Calculated properties

| Compound | Symmetry | System | Functional | Remark | Result |
|---|---|---|---|---|---|
| MgF₂(100) (P4₂/mnm) deposited on Ga₂O₃(100) (C2/m) | - | - | r²SCAN+rVV10 | - | ideal work of separation (W_sep) 0.734 J/m2; shortest distance across the interface 1.95 Å; interface dipole potential step ΔV 1.20 eV |
| Ge₂PrRh₂ | I4/mmm | - | DFT-r2SCAN | 4f moments left out | magnetic moment per atom 0.00 μB per atom |
| Cmcm ZrSi2(001) on P-3m1 SrMg2Bi2(10-11) | - | - | r²SCAN+rVV10 | this method failed a lab check: work of separation | ideal work of separation (W_sep) 0.899 J/m2 |
| TiW4 | C2/m | (010) surface | DFT-r2SCAN | - | work function 4.78 eV |
| YSi₂(103) (I4₁/amd)/MnTe(10-12) (P6₃/mmc) contact | - | - | r²SCAN+rVV10 with HSE06 band edges | this method failed a lab check: a barrier's change between two metals on one substrate | φBn 0.905 eV; φBp 0.160 eV |
| FeSn(10-10) (P6/mmm) deposited on SrCN₂(11-20) (R-3m) | - | - | r²SCAN+rVV10 | - | shortest distance across the interface 2.00 Å; interface dipole potential step ΔV 2.01 eV |
| Ni₃Sn₄(001) (C2/m) deposited on TaS₂(0001) (P6₃/mmc) | - | - | r²SCAN+rVV10 | - | ideal work of separation (W_sep) 1.28 J/m2; shortest distance across the interface 2.20 Å; contact potential difference Φ(Ni₃Sn₄) − Φ(TaS₂) -1.70 eV |
| film of Cu₂SnS₃(010) (Cc) on GaAs(110) (F-43m) | - | - | r²SCAN+rVV10 with HSE06 band edges | - | VBO (Cu₂SnS₃ − GaAs) 0.0731 eV; CBO (Cu₂SnS₃ − GaAs) -0.630 eV |
| BeS(110) (F-43m) deposited on CdS(110) (F-43m) | - | - | r²SCAN+rVV10 | - | ideal work of separation (W_sep) 0.380 J/m2; shortest distance across the interface 2.13 Å; interface dipole potential step ΔV 0.366 eV |
| Al₀.₁₈₇₅Ga₀.₈₁₂₅N–Al₀.₃₁₂₅Ga₀.₆₈₇₅N heterointerface, pseudomorphic on Al₀.₁₈₇₅Ga₀.₈₁₂₅N(0001) | - | - | HSE06 with spin–orbit coupling | - | CBO (Al₀.₃₁₂₅Ga₀.₆₈₇₅N − Al₀.₁₈₇₅Ga₀.₈₁₂₅N) 0.132 eV; computed band gap Eg of Al₀.₁₈₇₅Ga₀.₈₁₂₅N 3.60 eV; computed band gap Eg of Al₀.₃₁₂₅Ga₀.₆₈₇₅N 3.85 eV |
| Si–Si₀.₄₀₆₂₅Ge₀.₅₉₃₇₅ heterointerface, pseudomorphic on Si(110) | - | - | HSE06 with spin–orbit coupling | - | CBO (Si₀.₄₀₆₂₅Ge₀.₅₉₃₇₅ − Si) 0.136 eV; VBO (Si − Si₀.₄₀₆₂₅Ge₀.₅₉₃₇₅) -0.643 eV; computed band gap Eg of Si 1.12 eV; computed band gap Eg of Si₀.₄₀₆₂₅Ge₀.₅₉₃₇₅ 0.616 eV |
| ZnS(0001)A (P6₃mc) [4H polytype] deposited on Sb₂Te₃(0001) (R-3m) | - | - | r²SCAN+rVV10 | - | ideal work of separation (W_sep) 0.326 J/m2; shortest distance across the interface 2.55 Å; interface dipole potential step ΔV 0.233 eV |
| RbLuSe₂(0001) (R-3m) deposited on Mg₃BN₃(10-10) (P6₃/mmc) | - | - | r²SCAN+rVV10 | - | ideal work of separation (W_sep) 0.214 J/m2; shortest distance across the interface 3.04 Å; interface dipole potential step ΔV -0.879 eV |
| CdS₀.₀₆₂₅Se₀.₃₁₂₅Te₀.₆₂₅–MgTe heterointerface, pseudomorphic on MgTe(001) | - | - | HSE06 with spin–orbit coupling | - | CBO (MgTe − CdS₀.₀₆₂₅Se₀.₃₁₂₅Te₀.₆₂₅) 1.35 eV; VBO (CdS₀.₀₆₂₅Se₀.₃₁₂₅Te₀.₆₂₅ − MgTe) 0.540 eV; computed band gap Eg of CdS₀.₀₆₂₅Se₀.₃₁₂₅Te₀.₆₂₅ 1.11 eV; computed band gap Eg of MgTe 3.00 eV |
| ScAl₃(110) (Pm-3m) deposited on In₂O₃(110) (Ia-3) | - | - | r²SCAN+rVV10 | this method failed a lab check: work of separation | ideal work of separation (W_sep) 2.82 J/m2 |
| BaSb₂O₆(10-12) (P-31m) deposited on CaSb₂O₆(10-12) (P-31m) | - | - | r²SCAN+rVV10 | - | ideal work of separation (W_sep) 2.52 J/m2; shortest distance across the interface 1.97 Å; interface dipole potential step ΔV -0.114 eV |
| Pt(110) (Fm-3m) deposited on LaSn₃(110) (Pm-3m) | - | - | r²SCAN+rVV10 | - | ideal work of separation (W_sep) 3.82 J/m2; shortest distance across the interface 2.63 Å; contact potential difference Φ(Pt) − Φ(LaSn₃) 1.33 eV |
| Ti₂GaN(0001) (P6₃/mmc) deposited on CuAlS₂(101) (I-42d) | - | - | r²SCAN+rVV10 | this method failed a lab check: work of separation | ideal work of separation (W_sep) 2.62 J/m2 |
| SrSn₀.₇₅Ti₀.₂₅O₃–Sr₀.₅Ca₀.₅Zr₀.₅Hf₀.₅O₃ heterointerface, pseudomorphic on SrSn₀.₇₅Ti₀.₂₅O₃(001) | - | - | a dielectric-dependent hybrid with spin–orbit coupling | - | VBO (SrSn₀.₇₅Ti₀.₂₅O₃ − Sr₀.₅Ca₀.₅Zr₀.₅Hf₀.₅O₃) 0.0509 eV; computed band gap Eg of SrSn₀.₇₅Ti₀.₂₅O₃ 5.16 eV; computed band gap Eg of Sr₀.₅Ca₀.₅Zr₀.₅Hf₀.₅O₃ 6.20 eV |
| film of RuSe₂(100) (Pa-3) on Ba₂SnO₄(001) (I4/mmm) | - | - | r²SCAN+rVV10 with HSE06 band edges | - | VBO (RuSe₂ − Ba₂SnO₄) -0.105 eV; CBO (RuSe₂ − Ba₂SnO₄) -3.30 eV |
| film of amorphous Si₀.₉Hf₀.₁O₂ on GaN | - | - | r²SCAN with hybrid band edges | a learned potential made the glass; this method failed a lab check: barrier for electrons | electron injection barrier 3.75 eV |
| YSb in contact with Ga₂AsSb(001) | - | - | r²SCAN with HSE06 band edges | this method failed a lab check: a barrier's change between two contacts on one III–V crystal; this method failed a lab check: a barrier's change between two nitrides or other such compounds on Si or Ge | φBn 0.332 eV; φBp 0.0795 eV |
| SrFI on GeS | - | - | r²SCAN+rVV10 with HSE06 band edges | - | CBO (SrFI − GeS) 1.28 eV |
| Pmc21 InGaN2(010) [wurtzite (10-10)] on R-3 CaPdF6(01-12) | - | - | r²SCAN+rVV10 | - | ideal work of separation (W_sep) 1.03 J/m2; shortest distance across the interface 1.93 Å; interface dipole potential step ΔV -0.998 eV |